First-principles data

titanium disilicide (TiSi$_2$) (Cmcm), antisite mixing between the sublattices, degree of long-range order η = 0.91, 1 for perfect order, 0 for a random alloy, no lattice vibrations, isotropic average by LDA + Kubo-Greenwood on PBEsol geometries (remark: not checked against measurements) => electrical resistivity in the T → 0 limit 138 μΩ-cm
non-crystalline Rh$_{35}$Si$_{65}$, quenched from the liquid, stationary atoms by LDA + Kubo-Greenwood on PBEsol geometries (remark: the same calculation in r2SCAN missed its lab check on glasses; such Si-rich glasses come out far too low; a learned potential made the glass) => residual (temperature-independent) part of the resistivity 268 μΩ-cm
copper dialuminide (CuAl$_2$) (I4/mcm), N atoms dispersed at random in the lattice interstices, 2.9 defects per 100 lattice sites, static lattice, directionally averaged by LDA + Kubo-Greenwood on PBEsol geometries (remark: not checked against measurements) => electrical resistivity in the T → 0 limit 25.7 μΩ-cm, concentration-normalised residual resistivity of the defects 9.0 μΩ cm per % of sites
ditantalum nitride (Ta$_2$N) (P$\bar{3}$m1), randomly distributed C_N substitutional defects, concentration 9% on the nitrogen sublattice, 3.0 per 100 sites overall, frozen ions, orientationally averaged by r2SCAN + Kubo-Greenwood on PBEsol geometries (remark: not checked against measurements; the extrapolation to zero broadening is over 20% unsure; unreliable and perhaps mostly an artifact, as the method gives even the perfect crystal a sizable resistivity) => electrical resistivity in the T → 0 limit 2.8 μΩ-cm, concentration-normalised residual resistivity of the defects 0.92 μΩ cm per % of sites
Ru (P63/mmc), randomly placed Al atoms on Ru sites, 12.0 per 100 lattice sites, atoms at rest, averaged over directions by r2SCAN + Kubo-Greenwood on PBEsol geometries (remark: not checked against measurements) => electrical resistivity in the T → 0 limit 73.0 μΩ-cm, concentration-normalised residual resistivity of the defects 6.1 μΩ cm per % of sites
titanium nitride (TiN) (Fm$\bar{3}$m), randomly distributed C_N substitutional defects, concentration 12% on the nitrogen sublattice, 5.8 per 100 sites overall, frozen ions, orientationally averaged by LDA + Kubo-Greenwood on PBEsol geometries (remark: not checked against measurements) => electrical resistivity in the T → 0 limit 3.7 μΩ-cm, concentration-normalised residual resistivity of the defects 0.64 μΩ cm per % of sites
nickel disilicide (NiSi$_2$) (Fm$\bar{3}$m), O atoms dispersed at random in the lattice interstices, 5.8 defects per 100 lattice sites, static lattice, directionally averaged by LDA + Kubo-Greenwood on PBEsol geometries (remark: not checked against measurements; not fully relaxed) => electrical resistivity in the T → 0 limit 117 μΩ-cm, concentration-normalised residual resistivity of the defects 20 μΩ cm per % of sites
NiAl (Pm-3m), randomly placed interstitial C atoms, 11.8 per 100 lattice sites, begun on the site that a learned potential chose, atoms at rest, averaged over directions by PBEsol + Kubo-Greenwood (remark: not checked against measurements; the interstitials may not be on their most stable site; another site could change it twofold or more; many interstitials left their starting site; many defects may have changed form on relaxing; a cell changed shape, which a film might not allow) => electrical resistivity in the T → 0 limit 148 μΩ-cm, concentration-normalised residual resistivity of the defects 13 μΩ cm per % of sites
aluminum (Al) (Fm$\bar{3}$m), N atoms dispersed at random in the lattice interstices, 5.8 defects per 100 lattice sites, static lattice, directionally averaged by LDA + Kubo-Greenwood on PBEsol geometries (remark: not checked against measurements) => electrical resistivity in the T → 0 limit 19.1 μΩ-cm, concentration-normalised residual resistivity of the defects 3.3 μΩ cm per % of sites
trititanium aluminide (Ti$_3$Al) (P6$_3$/mmc), antisite mixing between the sublattices, degree of long-range order η = 0.00, 1 for perfect order, 0 for a random alloy, no lattice vibrations, isotropic average by LDA + Kubo-Greenwood on PBEsol geometries (remark: not checked against measurements) => electrical resistivity in the T → 0 limit 173 μΩ-cm
hafnium monosilicide (HfSi) (Pnma), antisite mixing between the sublattices, degree of long-range order η = 0.75, 1 for perfect order, 0 for a random alloy, no lattice vibrations, isotropic average by PBEsol + Kubo-Greenwood (remark: not checked against measurements; spin-orbit coupling, which is left out, would probably raise it; the lattice partly rebuilt itself on relaxing; a cell changed shape, which a film might not allow) => electrical resistivity in the T → 0 limit 177 μΩ-cm
calcium disilicide (CaSi$_2$) (R$\bar{3}$m), randomly distributed Ca_Si substitutional defects, concentration 9% on the silicon sublattice, 6.1 per 100 sites overall, frozen ions, orientationally averaged by r2SCAN + Kubo-Greenwood on PBEsol geometries (remark: not checked against measurements; the true value may be far higher, owing to localization; the lattice partly rebuilt itself on relaxing; a cell changed shape, which a film might not allow) => electrical resistivity in the T → 0 limit 494 μΩ-cm, concentration-normalised residual resistivity of the defects 82 μΩ cm per % of sites